Computed values

crystal  symmetry  case  functional  remark  E_f [eV/atom]
Ag2AlInSe4  Pm  1 + 1 superlattice  DFT-PBEsol  -  -0.39
Cu2ScAlO4  R-3m  2 + 2 superlattice  DFT (r2SCAN)  -  -2.40
Mg2ZnAl2  P2/m  -  WC  doubtful: it includes the strain energy of another functional's geometry  0.02
GeInBiSe  P3m1  -  RPA@r²SCAN  -  -0.21